DFT results

According to GGA-PBE, a (001)-oriented surface of Cu2Co (I4/mmm) (11.2 Å thick) has a ⟨d_NN⟩ of 2.493 Å, a film thickness (nucleus to nucleus) of 9.239 Å and a minimum atomic pair distance r_min of 2.493 Å.

According to r²SCAN, a neutral O_i center in ordered Al0.2Sc0.8N (R-3m) (cell size N_atoms = 40) has a maximum host-atom displacement of 0.406 Å.

At the PET-OMat-S (machine-learned potential) level, ordered SnSi1.5Ge0.5C2 (P3m1) shows a C44 of 77.52 GPa.

According to LDA, a (110) surface slab of ordered K0.5Na0.5H (parent-cubic {100} orientation, thickness of about 10 Å, with replacement of the outermost potassium by rubidium) has an E_vac − E_VBM of 3.3 eV.

At the PET-OMAD-S (machine-learned potential) level, ordered Hf0.25Zr0.25Ti0.5GeSi (C2) shows a ΔH_f of -0.6 eV per atom.

At the PBE+D3(BJ) level, a free-standing 2D crystal of ordered AlSe0.5S0.5 (P3m1) (1L nanosheet) shows an electron affinity (EA) of 4.0 eV.

At the MACE-MPA-0 (machine-learned potential) level, the (110) surface of TiWSi4 (F222) (6.0 Å film) shows a surface formation energy of 2.4 J m-2.

According to HSE06@PBE, a (11-20)-oriented surface of Mg2PCl (P3m1) (7.9 Å thick) has a theoretical energy gap of 2.3 eV.

At the GGA-PBEsol level, a neutral V_C center (next to 1 Ge and 3 Si) in ordered Ge1.5Si1.5C (P3m1) (32-site supercell, all Δμ = 0 relative to the elemental phases) shows a defect formation enthalpy ΔH_f of -2.3 eV.

At the GGA-PBEsol level, a Sn_Al center (site 3 of 3) in ordered In0.5Al1.5O3 (R3) (substituted fraction x = 1/12) shows a substitution energy of 6.3 eV.

According to GGA-PBEsol, a (010)-oriented surface of CrTi2N3 (Immm) (8.3 Å thick) has a surface formation energy of 1.3 J m-2.

According to GGA-PBEsol, a Si_Al center in ordered MgAl0.5In0.5 (P2/m) (substituted fraction x = 1/8) has a substitution energy of 0.3 eV.